DFT results

BeZnS2 in Pmc2_1, No. 26 by HSE06 hybrid DFT => unit cell dimension a 3.604 angstrom, b-axis length 6.318 angstrom, c 5.962 angstrom, ρ_calc 3.389 g cm⁻³, average nearest-neighbor distance 2.167 angstrom
CaLa in P4/nmm, No. 129 by DFT (PBEsol) => unit cell dimension a 3.716 angstrom, c 10.82 angstrom, ρ_calc 3.977 g cm⁻³, average nearest-neighbor distance 3.629 angstrom